[DFT-PBEsol] hexagonal La2O2S (11-20) in P-3m1, #164, 6.0 Å film: electron affinity = 1.76 eV
[DFT-r2SCAN] La2ZnRhO6 (0 1 0) in P21/c, #14, 5.7 Å film: electron affinity = 4.77 eV